{"formula": "hexagonal Ac2O3", "sg": "P-3m1", "case": "at 8 GPa", "xc": "HSE06+BSE", "BSE refractive index at 589 nm": 2.216}
{"formula": "monoclinic Ga2In2SSe3", "sg": "Pm", "xc": "r2SCAN+SOC", "atomic volume [Å^3/atom]": 30.3}
{"formula": "tetragonal NbSb2Sn2Zr", "sg": "P4mm", "case": "on the lattice of ZrNbGe2Sb2", "xc": "HSE06", "electronic density of states near the Fermi level (within about 0.2 eV) [states/eV per atom]": 0.228}
{"formula": "trigonal AlGa5PSb5", "sg": "P3m1", "xc": "r²SCAN", "calculated density [g/cm3]": 5.111, "nearest-neighbor distance averaged over all atoms [Å]": 2.580, "unit cell dimension a [Å]": 4.253, "c-axis length [Å]": 21.06, "average distance from the Sb site to its 4 nearest neighbors [Å]": 2.638}
{"formula": "monoclinic In5N2P2Sb", "sg": "Cm", "xc": "HSE06", "calculated bandgap energy [eV]": 0.00}
{"formula": "monoclinic CaMnO8S2", "sg": "C2/m", "case": "on the lattice of CaCoS2O8", "xc": "PBEsol", "magnetic moment [μ_B/atom]": 0.42}
{"formula": "MnNi", "sg": "Pmma", "case": "on the lattice of MnPt", "xc": "AM05", "magnetic moment [μ_B/atom]": 0.00}
{"formula": "tetragonal Au3Ir", "sg": "I4/mmm", "xc": "r2SCAN+rVV10", "ρλ perpendicular to the c-axis [10⁻¹⁶ Ω m²]": 10.61, "(ρλ)_c [10⁻¹⁶ Ω m²]": 13.57}
{"formula": "orthorhombic Al2AsP", "sg": "Pmc2_1", "case": "at 4 GPa", "xc": "GLLB-SC", "calculated bandgap energy [eV]": 2.83}
{"formula": "delta′-NbN", "sg": "P63/mmc", "case": "-0.75% uniaxial strain along [1-100]", "xc": "r²SCAN", "mean transverse normal strain [%]": 0.183}
{"formula": "Pt2CoNiCu2Al4", "sg": "Cm", "xc": "PBEsol", "bulk modulus K [GPa]": 157}
{"formula": "monoclinic AsBGa3PSb2", "sg": "Pm", "xc": "HSE06", "remark": "doubtful", "calculated bandgap energy [eV]": 0.33}